DFT results

r²SCAN + spin-orbit coupling gives FrPd2S3 in R-3m a spin splitting of the valence band of 0.00 meV, a linear-in-k valence-band spin-splitting parameter of 0.00 eV Å, a conduction-band spin splitting of 0.00 meV and a conduction-band spin-splitting coefficient α of 0.00 eV Å. r²SCAN + spin-orbit coupling predicts that C₁₆H₁₂N₂O₃ in P1̄, No. 2 has a spin splitting of the valence band of 0.00 meV, a linear-in-k valence-band spin-splitting parameter of 0.00 eV Å, a conduction-band spin splitting of 0.00 meV and a conduction-band spin-splitting coefficient α of 0.00 eV Å. r²SCAN + spin-orbit coupling gives PbMgHgF6 in P-31c a spin splitting of the valence band of 0.00 meV, a linear-in-k valence-band spin-splitting parameter of 0.00 eV Å, a conduction-band spin splitting of 0.00 meV and a conduction-band spin-splitting coefficient α of 0.00 eV Å. r²SCAN + spin-orbit coupling gives BaSr₂F₆ in I4/mmm, No. 139 a spin splitting of the valence band of 0.00 meV, a linear-in-k valence-band spin-splitting parameter of 0.00 eV Å, a conduction-band spin splitting of 0.00 meV and a conduction-band spin-splitting coefficient α of 0.00 eV Å. r²SCAN + spin-orbit coupling gives Na2CaMgBi2 in Pmc21 a spin splitting of the valence band of 9 meV, a linear-in-k valence-band spin-splitting parameter of 0.64 eV Å, a conduction-band spin splitting of 0.00 meV and a conduction-band spin-splitting coefficient α of 0.16 eV Å. r²SCAN + spin-orbit coupling predicts that Zn(N3)2 in C2 has a spin splitting of the valence band of 0.00 meV and a conduction-band spin splitting of 0.00 meV. r²SCAN + spin-orbit coupling gives KLiSn2Cl6 in P1 a spin splitting of the valence band of 4 meV, a linear-in-k valence-band spin-splitting parameter of 0.11 eV Å, a conduction-band spin splitting of 21 meV and a conduction-band spin-splitting coefficient α of 0.19 eV Å. r²SCAN + spin-orbit coupling predicts that TlScTe₂ in P6₃/mmc, No. 194 has a spin splitting of the valence band of 0.00 meV, a linear-in-k valence-band spin-splitting parameter of 0.00 eV Å, a conduction-band spin splitting of 0.00 meV and a conduction-band spin-splitting coefficient α of 0.00 eV Å.